## bare TiN(100), reaction [C6H6N]* + Mo(PhEt)2 → [C6H6N]Mo(PhEt)* + PhEt (Mo(PhEt)2 = bis(ethylbenzene)molybdenum) at a full inhibitor layer of aniline (bound by aniline → C6H6N* + ½ H2; 4.5 per nm²), 1.78 nm² cell
optB88-vdW//r2SCAN+rVV10 results
remark: not checked against measurements; from a constrained structure, not a true saddle
activation barrier from the adsorbed state: 6.25 eV

## corundum (alumina), Os atom occupying an Al lattice site, N↑ − N↓ equivalent to 2 μB at q = +1 and 1 μB at q = 0
DD-r2SCAN results
remark: such values missed their lab check
vertical transition energy for radiative electron capture, initial charge state +1: 4.54 eV
vertical defect-to-conduction-band transition energy, initial charge 0: 6.75 eV
classical (Franck-Condon) emission energy for radiative hole capture at charge 0: 3.40 eV
vertical optical ionization energy, hole to the valence band, initial charge state +1: 5.61 eV

## pristine Cu(111), ordered monolayer of the phosphonic acid C12H24F3O3P (R-PO(OH)2 → RPO3H* + ½ H2, R = 12,12,12-trifluorododecyl)
rev-vdW-DF2 results
remark: not checked against measurements; a small difference, which magnifies errors
differential reaction energy per molecule from 3.04 to 3.64 molecules/nm² (negative = favorable): -2.5 eV
differential reaction energy per molecule from 3.64 to 4.55 molecules/nm² (negative = favorable): -2.3 eV

## gas-phase reaction SiH3(NSi2H6) → SiH(NSi2H6) + H2, NSi2H6: disilylamido
transition-state theory on CCSD(T)//PBE0-D3(BJ) results
remark: not checked against measurements
log10(k∞/s⁻¹) at 200 °C: -15.0
log10(k∞/s⁻¹) at 300 °C: -9.9
log10(k∞/s⁻¹) at 400 °C: -6.3

## a-Si3N4 surface bearing 4.3 NH2 groups and 4.3 NH groups per nm², reaction [C2H3O2]* + Hf(NMe2)4 → NMe2* + [C2H3O2]Hf(NMe2)3 (Hf(NMe2)4 = tetrakis(dimethylamido)hafnium) at a full inhibitor layer of acetic acid (bound by AcOH + NH2* → C2H3O2* + NH3; 4.3 per nm²), cell footprint 1.16 nm², gas pressure set to 10 Pa
transition-state theory on r2SCAN+rVV10 results
remark: not checked against measurements; an unconfirmed saddle; its edge-sharing tetrahedra may be unusually reactive; one patch of a glass that a learned potential made; the slab has a lower form; with estimated vibrations
log10 of the net rate per site in s⁻¹ at 150 °C, for this reaction in the absence of competing ones: -16.7
log10 of the net rate per site in s⁻¹ at 250 °C, for this reaction in the absence of competing ones: -14.7
log10 of the net rate per site in s⁻¹ at 350 °C, for this reaction in the absence of competing ones: -13.3

## amorphous Si2N2O with 1.7 × 10¹⁴ NH2/cm², 3.4 × 10¹⁴ OH/cm² and 3.4 × 10¹⁴ NH/cm², etch step (*NH)2(*O)Si(OH) + H2O(g) → (*NH)(*O)Si(OH)2 + *NH2 (H2O breaking the Si-N back bond), 1.18 nm² slab cell, reaction at the Si with starting bonds of 1.62 and 1.66 Å to O and 1.70 and 1.73 Å to N, of which the 1.73 Å one is cleaved
transition-state theory on HSE06-D3(BJ)//r2SCAN+rVV10 results
remark: r2SCAN+rVV10 missed its lab check on barriers; its edge-sharing tetrahedra may be unusually reactive; one patch of a glass that a learned potential made; one site of one small amorphous model; the surface is metastable, as it has a lower form
log₁₀[r(1 Torr, 250 °C)/s⁻¹] for reaction from the gas phase (r per free site): -6.7
log₁₀[r(1 Torr, 600 °C)/s⁻¹] for reaction from the gas phase (r per free site): -3.4
log10 of the elementary-step rate constant in s⁻¹ from the adsorbed state at T = 25 °C: -13.3
log10 of the elementary-step rate constant in s⁻¹ from the adsorbed state at T = 250 °C: -2.5
log10 of the elementary-step rate constant in s⁻¹ from the adsorbed state at T = 600 °C: 3.2

## Zn-doped AlN in the planar-constrained layered hexagonal phase (12.5% cation substitution, compensating vacancies at 4.17% of N sites), stress-free, Al42Zn6N46 SQS supercell, one configuration
LDA results
remark: not checked against measurements
energy referenced to the wurtzite polymorph: 167.1 meV per formula unit

## a-SiO2 with a surface OH coverage of 4.1 per nm², dicobalt hexacarbonyl tert-butylacetylene adsorbed, 1.45 nm² supercell
r2SCAN+rVV10 results
remark: not checked against measurements; one patch of a glass that a learned potential made; the slab has a lower form
non-dissociative adsorption energy (negative if bound): -1.11 eV